First-principles data

At the RPA@r2SCAN level, cubic H8N2ClF [F-43m, no. 216] (remark: doubtful: the cell and its end members may not have kept one structure) shows a ΔH_mix relative to H4NF (P-43m) and H4NCl (P-43m) of 41.92 meV/atom.